DFT results

Formula & Symmetry & Case & Theory & Remark & Result \\
\hline
m-HfO$_{2}$ & - & magnesium in an interstitial position & HSE06 & the carriers may be the host's own; a lower state may be missing; a further charge may be stable; this method missed its lab check & most positive stable charge 2 e; lowest stable charge state 0.00 e \\
MgO & Fm-3m & platinum on the magnesium site & DD-RSH-CAM & - & most positive stable charge 2 e; lowest stable charge state -2 e \\
quartz (SiO$_{2}$) & P3$_{2}$21 & magnesium in an interstitial position & r²SCAN with HSE06 band edges & a lower state may be missing; a further charge may be stable & most positive stable charge 2 e; lowest stable charge state 0.00 e \\
ferroelectric LiTaO$_{3}$ & - & boron on the oxygen site & HSE06 & a further charge may be stable & most positive stable charge 5 e; lowest stable charge state -3 e \\
wurtzite CdS & P63mc & interstitial Zn & HSE06 & a further charge may be stable; a lower state may be missing; this method missed its lab check & most positive stable charge 2 e; lowest stable charge state 0.00 e \\
C & Fd-3m & interstitial Ni & HSE06 & a lower state may be missing; a further charge may be stable; this method missed its lab check & most positive stable charge 1 e; lowest stable charge state 0.00 e \\
CuAu-I GaAlAs$_{2}$ & - & sulfur on the arsenic site, chemically ordered alloy & r²SCAN with HSE06 band edges & this method missed its lab check & most positive stable charge 1 e; lowest stable charge state 0.00 e \\
HfZrO$_{4}$ & P-1 & fluorine in an interstitial position, chemically ordered alloy & r²SCAN with HSE06 band edges & a lower state may be missing; the guest may have taken a host atom's site & most positive stable charge 1 e \\